Calculations on GeSn9 (space group R3m) with DFT-LDA yield a volume of 32.7 Å³ per atom.

Calculations on Cu3PS4 (space group Pmn21) (+6.75% shear strain between [100] and [001]) with DFT (PBE) yield a calculated band gap of 1.04 eV.